Computed values

Crystal	Symmetry	Functional	Result
orthorhombic Cu2Zn4Al	Cmmm	r2SCAN meta-GGA	interband ε2 (0.5 eV) 38; interband ε2 (0.75 eV) 46; interband ε2 (1 eV) 46; interband ε2 (1.25 eV) 56; interband ε2 (1.5 eV) 51; interband ε2 (2 eV) 33
Zr3ZnAl3Ge2	P-62m	r2SCAN meta-GGA	interband ε2 (0.5 eV) 28; interband ε2 (0.75 eV) 26; interband ε2 (1 eV) 28; interband ε2 (1.25 eV) 27; interband ε2 (1.5 eV) 27; interband ε2 (2 eV) 23
tetragonal YPd5P	P4/mmm	r2SCAN meta-GGA	interband ε2 (0.5 eV) 18; interband ε2 (0.75 eV) 15; interband ε2 (1 eV) 17; interband ε2 (1.25 eV) 27; interband ε2 (1.5 eV) 35; interband ε2 (2 eV) 29
tetragonal VCo9Al2	P4/mmm	r2SCAN meta-GGA	interband ε2 (3 eV) 17; interband ε2 (5 eV) 6.7
orthorhombic Sc3Hf2Al3	Immm	r2SCAN meta-GGA	interband ε2 (0.5 eV) 23; interband ε2 (0.75 eV) 27; interband ε2 (1 eV) 34; interband ε2 (1.25 eV) 30; interband ε2 (1.5 eV) 31; interband ε2 (2 eV) 26
cubic La4Rh7As6	Im-3m	r2SCAN meta-GGA	interband ε2 (3 eV) 13; interband ε2 (5 eV) 11
monoclinic Sc3Pd2Ge4	C2/m	r2SCAN meta-GGA	interband ε2 (0.5 eV) 42; interband ε2 (0.75 eV) 29; interband ε2 (1 eV) 26; interband ε2 (1.25 eV) 23; interband ε2 (1.5 eV) 21; interband ε2 (2 eV) 21
Hf4GeAs	P4/mcc	r2SCAN meta-GGA	interband ε2 (3 eV) 15; interband ε2 (5 eV) 9.9
monoclinic ZrZn11Ga	C2/m	r2SCAN meta-GGA	interband ε2 (0.5 eV) 43; interband ε2 (0.75 eV) 31; interband ε2 (1 eV) 31; interband ε2 (1.25 eV) 32; interband ε2 (1.5 eV) 35; interband ε2 (2 eV) 36
rhombohedral Ti4Rh3	R-3	r2SCAN meta-GGA	interband ε2 (3 eV) 16; interband ε2 (5 eV) 12
Ca2PtZn4Ge3	P-4m2	r2SCAN meta-GGA	interband ε2 (3 eV) 21; interband ε2 (5 eV) 8.1
tetragonal Zr5SnSb2	I4/mcm	r2SCAN meta-GGA	interband ε2 (0.5 eV) 54; interband ε2 (0.75 eV) 38; interband ε2 (1 eV) 36; interband ε2 (1.25 eV) 25; interband ε2 (1.5 eV) 20; interband ε2 (2 eV) 14
Y6C2NSe3	C2/m	r2SCAN meta-GGA	interband ε2 (3 eV) 4.4; interband ε2 (5 eV) 7.2
hexagonal SrMn2Pt3	P6/mmm	r2SCAN meta-GGA	interband ε2 (0.5 eV) 62; interband ε2 (0.75 eV) 48; interband ε2 (1 eV) 47; interband ε2 (1.25 eV) 21; interband ε2 (1.5 eV) 16; interband ε2 (2 eV) 21
rhombohedral HfAu4Al2	R-3m	r2SCAN meta-GGA	interband ε2 (0.5 eV) 128; interband ε2 (0.75 eV) 57; interband ε2 (1 eV) 34; interband ε2 (1.25 eV) 24; interband ε2 (1.5 eV) 16; interband ε2 (2 eV) 10
orthorhombic SrIrAs2	Cmcm	r2SCAN meta-GGA	interband ε2 (0.5 eV) 56; interband ε2 (0.75 eV) 30; interband ε2 (1 eV) 20; interband ε2 (1.25 eV) 15; interband ε2 (1.5 eV) 13; interband ε2 (2 eV) 11
hexagonal LaY3Se4	P63/mmc	r2SCAN+rVV10	interband ε2 (3 eV) 1.6; interband ε2 (5 eV) 6.2
Mg5Ga2	C2/c	r2SCAN meta-GGA	interband ε2 (0.5 eV) 91; interband ε2 (0.75 eV) 73; interband ε2 (1 eV) 56; interband ε2 (1.25 eV) 50; interband ε2 (1.5 eV) 48; interband ε2 (2 eV) 36
cubic Y2Bi2O7	Fd-3m	r2SCAN meta-GGA	interband ε2 (3 eV) 1.1; interband ε2 (5 eV) 5.5
HfCoAl3	Pnma	r2SCAN meta-GGA	interband ε2 (0.5 eV) 68; interband ε2 (0.75 eV) 38; interband ε2 (1 eV) 26; interband ε2 (1.25 eV) 17; interband ε2 (1.5 eV) 18; interband ε2 (2 eV) 17
rhombohedral Y2Au4Al	R-3m	r2SCAN meta-GGA	interband ε2 (3 eV) 9.5; interband ε2 (5 eV) 7.9
rhombohedral YSc2MgGa4	R-3m	r2SCAN meta-GGA	interband ε2 (3 eV) 15; interband ε2 (5 eV) 8.2
hexagonal Y2Rh9B6	P6/mmm	r2SCAN meta-GGA	interband ε2 (3 eV) 11; interband ε2 (5 eV) 9.2
hexagonal ordered Hf2Ga0.5Al0.5C	P-6m2	r2SCAN meta-GGA	interband ε2 (3 eV) 14; interband ε2 (5 eV) 8.6